optB86b-vdW gives an antiparallel bilayer of Bi2Te3 in AbCaB CbAcB stacking (stacking listed bottom to top, anions in uppercase) (remark: not checked against measurements) an electrostatic potential step (vacuum above minus below) of 59.3 mV, an interlayer shear mode of rigid layers of 11.7 cm-1, an interlayer breathing mode of rigid layers of 18.7 cm-1 and a mean electrostatic potential at the upper layer's atoms minus the lower's of 56.1 mV.

DFT (LDA) gives rock-salt GaN co-doped with 16.7 at.% Be and 16.7 at.% Si (cation basis) (fully relaxed Ga32Be8Si8N48 supercell, one special quasi-random structure) (remark: not checked against measurements) a lattice constant a of 4.113 Å.

harmonic transition-state theory on rev-vdW-DF2 predicts that the reaction SiH3CH3* → SiH2CH3* + H* on Si-terminated NbSi2(10-12) precovered with 9.1 Cl per nm² (1.53 nm² cell) (remark: this method missed its lab check on clean surfaces' barriers; the surface itself rearranges; an adsorbed state may be short-lived; the layer has a lower arrangement that the search missed; the layer rearranges into a higher form than its reference, and a lower one may exist; the search may have missed a lower arrangement of the layer; may include a further rebuilding of the surface; the barrier may be far too high, as the top wasn't joined to the reactant; getting through the layer probably has a higher barrier; no saddle, as the path falls straight to the products) has a log10 of the forward rate constant in s⁻¹ (200 °C) of 6.8, a log10 of the forward rate constant in s⁻¹ (300 °C) of 7.4 and a log10 of the forward rate constant in s⁻¹ (400 °C) of 7.9.

r2SCAN+rVV10 gives the reaction P-O + H2S → P-SH + H-O of one molecule with one P-O bond in amorphous Si28B6P4O75 (BPSG, 3 B : 2 P : 14 Si) (attack on P in one PO4 unit, breaking a representative 1.59 Å bond to the O that bridges 1 P and 1 Si at 129°) (remark: this method missed its lab check on reaction energies; the glass is a bond-switching model) a free energy of reaction (each gas at 1 bar, 25 °C) of 1.20 eV, a free energy of reaction (each gas at 1 bar, 400 °C) of 1.79 eV and a free energy of reaction (each gas at 1 bar, 900 °C) of 2.52 eV.

DD-PBE0 on HSE06 geometries gives Al on B's site next to Be on B's site in h-BN (space group P63/mmc) (at the measured lattice, charge 0, spin 1/2, about C1 symmetry, nucleus: N with 2 B at 1.42 Å and 1 Al at 1.77 Å, 2.7 Å from the atom with the most spin) an isotropic ¹⁴N hyperfine coupling a of 7.03 MHz, an axial ¹⁴N hyperfine coupling b (A∥ = a + 2b) of 3.10 MHz, a quadrupole coupling eQVzz/h of ¹⁴N of -1.65 MHz and a net spin on the atom (in its Voronoi cell) of 0.051 electrons.

LAK ΔSCF on r2SCAN geometries predicts that an Al atom (bonded to 4 O at 1.77 to 1.88 Å; 2.6 Å from the defect's centre; 2.5 Å into the amorphous Al2O3 from the electrode's outer plane) at H on O's site (1.0 Å outside the electrode's outer plane) in a stack of Mo(110)/a-Al2O3/Mo(110) stack with 6.2 extra O atoms per nm² (remark: atoms' shifts narrowly missed their lab check; one small model of the interface; the stack has a lower, rebuilt form; the shift's zero is unsure by a few tenths of an eV; the frozen core made Al's shifts 12% off in test molecules) has a core-level Al 2p binding-energy shift (relative to the mean line 3 to 5.5 Å from the metal in the amorphous Al2O3 without the defect) of -1.02 eV.

r2SCAN + T-matrix and Boltzmann transport gives a strontium substitutional (Sr_Ge) in diamond-cubic Ge (q = -2, Sr relaxed into a vacancy–Sr_i-like complex, phonon–electron scattering omitted, n_def = 1 × 10^20 cm^-3) (remark: this method missed its lab check on dopants that give free carriers; rough, as an atom is too loosely held to be harmonic) a mean phonon-defect scattering rate (0.5 THz) of 0.40 ns⁻¹, a mean phonon-defect scattering rate (1 THz) of 27 ns⁻¹, a mean phonon-defect scattering rate (1.5 THz) of 65 ns⁻¹, a mean phonon-defect scattering rate (2 THz) of 140 ns⁻¹, a mean phonon-defect scattering rate (3 THz) of 110 ns⁻¹ and a mean phonon-defect scattering rate (4 THz) of 63 ns⁻¹.

ωB97X-D3(BJ) predicts that the precursor complex for gas-phase protolysis, SnCl2 + (CH3)3CNH2 → Sn((CH3)3CNH)Cl + HCl (spin singlet) has a H-Cl distance (bond that the reaction forms) of 2.68 Å and a H-Cl Mayer bond order (bond that the reaction forms) of 0.03.

hybrid DFT (HSE06) gives a Si atom (bonded to 4 O at 1.57 to 1.65 Å; 3.5 Å from the defect's centre; 0.9 Å into the amorphous SiO2 from the interface) at an O vacancy with 2 Al in place of Hf and Zr beside it (charge 0; 1.1 Å into the orthorhombic Hf0.5Zr0.5O2 from the interface) in a stack of Hf0.5Zr0.5O2 (orthorhombic, (100) orientation) on SiO2 (amorphous) (remark: one small model of the interface; the alloy is an ordered stand-in) an intrinsic-atomic-orbital (IAO) charge of Si (ground state) of 1.78 e.

optB86b-vdW on r2SCAN geometries gives a substitutional manganese impurity at the silicon site (Mn_Si) in orthorhombic Si2Ti (space group Cmcm) (lowest-energy inequivalent site) (remark: not checked against measurements) a solution energy (against bulk Mn and bulk Si) of 0.68 eV.

RPBE on rescaled r2SCAN geometries gives fluorine at an interstitial site (F_i) in trigonal CTa2 (space group P-3m1) (1 bar F2 atmosphere, in the absence of compound formation) (remark: not checked against measurements; beyond the dilute limit, so only a formal value) a log10 of the solubility in F atoms per host atom (100 °C) of -1.5.

RPBE + harmonic transition-state theory on rescaled r2SCAN geometries and vibrations gives iodine interstitial migration in trigonal Al3Ni2 (space group P-3m1) (in its stable configuration I displaces Al and occupies its site, along [001], where diffusion is fastest) (remark: not checked against measurements; the lowest interstitial has a host atom off its site, which may take a high barrier to reach; in the undisturbed crystal it would dissolve less, bind to vacancies much more strongly and perhaps move faster; one saddle of the network is mostly a move of host atoms, with an assumed prefactor; most of the impurity would be trapped at vacancies, so a measured diffusivity would be lower; reaching this path from the most stable site may cost more) a log10 of the diffusivity in m²/s (100 °C) of -22.6, a log10 of the diffusivity in m²/s (400 °C) of -15.8, a log10 of the diffusivity in m²/s (800 °C) of -12.6, an activation energy of diffusion (Arrhenius slope at 400 °C) of 1.13 eV and a log10 of the diffusion prefactor D0 in m²/s (400 °C) of -7.3.

LAK on r2SCAN geometries gives a Ga atom (bonded to 5 O; 3.60 Å from the defect) at an O vacancy with one H 2.2 Å away (charge -1; as H on metal; the missing O was bonded to 3 Ga; the metals nearest to the vacant site are Ga at 1.5 Å, Ga at 1.6 Å, Ga at 2.2 Å, In at 3.2 Å and Ga at 3.4 Å) in amorphous indium gallium oxide with an atomic In:Ga ratio of 1:5 (remark: such values missed their lab check; a learned potential made the glass; metals trap two of the electrons, and in HSE06 such forms are almost never as stable as charge +1; the sign means little, as η is near 1) a quadrupole coupling C_Q of ⁷¹Ga of 12.3 MHz.

r2SCAN on r2SCAN+rVV10 geometries predicts that a C atom (in C2H3O2; bonded to 2 O and C) of reacted acetic acid (split into C2H3O2 (on Zn) and H (on O)) on hydroxylated wurtzite-phase ZnO(10-10) carrying 3.0 terminal and 3.0 bridging OH with 3.0 co-adsorbed H2O per nm² (adsorbed at an areal density of 0.75/nm²) (remark: other products may be lower; less sure, as electrons probably drifted into a level that the hole pulls down) has a Bader charge of C (with the core hole, counting its charge) of 0.45 e and an adsorbate's gain of Bader electrons with the core hole (which overstates the charge transfer) of 0.27.

DD-RSH-CAM predicts that a substitutional silicon impurity at the phosphorus site (Si_P) in cubic ordered Ga0.25Al0.75P (space group P-43m) (ordered alloy) has a distance from the Si atom to its nearest neighbour, Al (charge +1) of 2.45 Å, a displacement of the Si atom from the lattice site (charge +1) of 0.06 Å, a distance from the Si atom to its nearest neighbour, Ga (charge 0) of 2.38 Å and a displacement of the Si atom from the lattice site (charge 0) of 0.10 Å.

r2SCAN+rVV10 predicts that a surface Cu atom (bonded to 9 Cu, and to Cl and W of the adsorbate; 0.1 Å above the adsorbate-free surface's top heavy atom; one of 2 alike) beside intact adsorbed WCl5 on bare (111)-oriented copper surface (adsorbed at an areal density of 1.14/nm²) (remark: may be in another magnetic state) has a shortest bond length Cu-Cu of 2.51 Å, a longest bond length Cu-Cu of 2.56 Å, a bond length Cu-Cl (to the adsorbate) of 2.35 Å and a bond length Cu-W (to the adsorbate) of 2.91 Å.

ωB97X-D3(BJ) gives the reactant complex of the gas-phase abstraction Mo(PhMe)2 + CH3 → Mo(cyclo[C(CH2)CHCHCHCHCH])(PhMe) + CH4 (doublet state) an entropy at 298 K and 1 bar relative to the separated reactants of -97.4 J/(mol K), a total Hirshfeld charge on the first reactant's atoms of 0.00 e and a net spin population on the first reactant's atoms of 0.02.

hybrid DFT (HSE06) gives antimony at an interstitial site (Sb_i) in rhombohedral AlLaO3 (space group R-3c) (lowest-energy structure on the migration pathway) (remark: rough, as the host's stress is far from linear; a rival form or path lies close; not checked against measurements) a lowest principal value of the elastic dipole (positive if it expands the crystal) (charge +3, Fermi level at the valence band top) of 32.5 eV, a middle principal value of the elastic dipole (positive if it expands the crystal) (charge +3, Fermi level at the valence band top) of 34.2 eV and a highest principal value of the elastic dipole (positive if it expands the crystal) (charge +3, Fermi level at the valence band top) of 59.1 eV.

r2SCAN+rVV10 gives the etch step (*C)2(*CF)CF + F(g) → (*C)2CF2 + *CF• (F• breaking the C-C dimer bond) on F-terminated diamond(100)-(2×1) with one F per dimer atom (1.01 nm² surface cell) (remark: not checked against measurements) an adsorption energy before reaction (negative if bound) of -0.11 eV and a reaction energy (from the separated reactants to the product) of 1.04 eV.

HSE06 ΔSCF on r2SCAN geometries gives the silicon–silicon complex (Si_Hf–Si_Hf) in hafnon (HfO4Si) (charge 0, atom: O with 2 Si at 1.64 to 1.69 Å, 1.7 Å from the defect) (remark: such values missed their lab check) a core-level O 1s binding-energy shift (relative to the perfect crystal) of 0.11 eV.

HSE06 on r2SCAN geometries predicts that an In atom (bonded to 5 O; to 6 O without the defect; 3.51 Å from the defect) at an O vacancy holding one H (charge +1; as H on metal; the missing O was bonded to 3 In; nearest metals In at 1.9 Å, In at 2.1 Å, In at 2.3 Å, In at 3.1 Å and Ga at 3.3 Å) in amorphous phase of In-Ga-Zn-O with 2:1:1 cation stoichiometry (remark: such values missed their lab check, which had only other elements; a learned potential made the glass; the sign means little, as η is near 1) has a quadrupole coupling C_Q of ¹¹⁵In of 156 MHz.

optB88-vdW//rev-vdW-DF2 predicts that the reaction Ir(C2H4)2(acac)* → Ir(CH3C(O)CC(CH3)O)(C2H4)2* + H* on Ir(211) precovered with 7.7 NH per nm² (1.82 nm² cell, acac: acetylacetonate) (remark: the same calculation in rev-vdW-DF2 missed its lab check on clean surfaces' barriers; the barrier may be far too high, as the path may not begin at the reactant's lowest pose; it binds differently on the clean surface) has an energy of the transition state less that on the clean surface, both relative to the gas of 2.69 eV.

r2SCAN on HSE06 geometries predicts that a substitutional technetium impurity at the zirconium site (Tc_Zr) in monoclinic O2Zr (charge 0, spin 3/2, about C1 symmetry, nucleus: O with 1 Tc at 1.94 Å and 2 Zr at 2.07 to 2.18 Å, 1.94 Å from the atom with the most spin) (remark: in a test radical the isotropic part was over 25% off the all-electron value) has an isotropic ¹⁷O hyperfine coupling a of -5.08 MHz and an axial ¹⁷O hyperfine coupling b (A∥ = a + 2b) of 3.38 MHz.

harmonic transition-state theory on optB88-vdW//rev-vdW-DF2 predicts that splitting of chemisorbed SiBrCl into adsorbed SiBr and a chlorine adatom on Si-terminated Mo5Si3(110) (remark: the same calculation in rev-vdW-DF2 missed its lab check on barriers) has a log10 of the forward rate constant in s⁻¹ (200 °C) of 4.2, a log10 of the forward rate constant in s⁻¹ (300 °C) of 5.7, a log10 of the forward rate constant in s⁻¹ (400 °C) of 6.7 and a log10 of the backward rate constant in s⁻¹ (300 °C, per site at unit coverages) of 3.2.